Computed values

crystal & system & theory & remark & Bader charge of In [e] & net spin moment [μB] \\
\hline
interstitially incorporated In in amorphous Ta3N5 & charge +1 e, most stable site in each amorphous cell, cell-averaged & r2SCAN & a learned potential made the glass; charge or spin leaves the guest in some cells & 1.30 & 0.0 \\